| formula | space group | case | theory | density of states within about 0.2 eV of the Fermi level [states/eV per atom] |
|---|---|---|---|---|
| Ba2As | I4/mmm, #139 | - | v2-sregTM | 0.607 |
| Ca7Pd2Au2(010) surface | Imm2, #44 | slab thickness = 15.2 Å | PBEsol | 0.569 |
| Y3ScAg2 | P4/mmm | (110) surface, 10.1 Å film | rMS-RPBEl | 1.077 |
| Hf3NbN4(11-20) surface | R-3m, #166 | slab thickness = 6.3 Å | HSE06 | 0.297 |